First-principles data

- non-crystalline Ga-Zn oxide of metal composition Ga:Zn = 2:1, O atom (bonded to 3 Ga at 1.81 to 1.95 Å), sample 3, generated by quenching, no defect introduced: LAK on r2SCAN geometries (remark: such values missed their lab check; a learned potential made the glass) ¹⁷O quadrupole coupling C_Q (eQV_zz/h) 3.63 MHz